Simulation summary

We ran r²SCAN+D3(BJ) on B incorporated on the Zn sublattice in Sr$_2$Zn$_2$Sb$_2$O [P6$_3$/mmc, hexagonal] (1 in every 12 substituted) (remark: doubtful: it includes the strain energy of another functional's geometry) and found that its substitution energy E$_{sub}$ is 2.07 eV. When Ni substituting for Au (next to 6 Sb) in Au4GeSb3 [Pm-3m] (1 in 16) is calculated with HSE06 (remark: doubtful), the substitution energy E$_{sub}$ is -0.51 eV. When Sc incorporated on the W sublattice in delta-WC (1 in every 18 substituted) is calculated with HSE06, the substitution energy E$_{sub}$ is 2.32 eV. When La incorporated on the Ca sublattice in Ca$_2$RhAl$_3$ [R$\bar{3}$m, rhombohedral] (1 in every 8 substituted) is calculated with PBEsol, the substitution energy E$_{sub}$ is -0.21 eV. We ran PET-OMAD-S (machine-learned potential) on Si incorporated on the Al sublattice (6-fold site) in Cu$_2$Al$_3$ [P$\bar{3}$m1, trigonal] (1 in every 18 substituted) and found that its substitution energy E$_{sub}$ is 0.75 eV. When Pt incorporated on the Zn sublattice (6-fold site) in tetragonal Zn$_2$TiO$_4$ (1 in every 8 substituted) is calculated with MACE-MPA-0 (machine-learned potential), the substitution energy E$_{sub}$ is 3.85 eV. When Al substituting for Sn (site 3 of 3) in SrSn5Te6 [C2/m] (1 in 15) is calculated with r²SCAN+rVV10 (remark: doubtful), the substitution energy E$_{sub}$ is 0.54 eV. We ran r2SCAN on Cl incorporated on the As sublattice in cubic BAs [F$\bar{4}$3m, cubic] (1 in every 27 substituted) and found that its substitution energy E$_{sub}$ is 4.40 eV. When Nb incorporated on the Zr sublattice in half-Heusler ZrPdGe [F$\bar{4}$3m, cubic] (1 in every 8 substituted) is calculated with LDA (remark: doubtful: it includes the strain energy of another functional's geometry), the substitution energy E$_{sub}$ is 2.01 eV. We ran LDA on Sn incorporated on the Al sublattice (next to 2 As and 2 Sb) in GaAl$_3$As$_3$Sb [Amm2, orthorhombic] (1 in every 12 substituted) (remark: doubtful: it includes the strain energy of another functional's geometry) and found that its substitution energy E$_{sub}$ is 1.33 eV. We ran PET-MAD-S 1.6 (machine-learned potential) on Pd incorporated on the Au sublattice (next to 7 Ag, 3 Au and 2 Sn) in Au$_5$Ag$_5$Sn$_2$ [C2/m, monoclinic] (1 in every 15 substituted) and found that its substitution energy E$_{sub}$ is -0.40 eV. We ran PET-OMat-S (machine-learned potential) on Bi incorporated on the Sn sublattice in Sr$_2$SnI$_6$ [R$\bar{3}$m, rhombohedral] (1 in every 4 substituted) (remark: doubtful: it includes the strain energy of another functional's geometry) and found that its substitution energy E$_{sub}$ is 1.17 eV.